Computed values

| compound | case | method | remark | C_Q(¹⁷O) [MHz] |
|---|---|---|---|---|
| amorphous 1:3:2 indium-gallium-zinc oxide | O atom (bonded to 1 In, 1 Ga and 2 Zn; 2.69 Å from the defect) at an O vacancy (charge +2; the missing O was bonded to 1 In and 2 Ga; nearest metals Ga at 2.2 Å, In at 2.6 Å, Ga at 3.0 Å, Zn at 3.4 Å and In at 3.5 Å) | LAK on r2SCAN geometries | such values missed their lab check; a learned potential made the glass; includes a lasting rearrangement of the glass | -3.01 |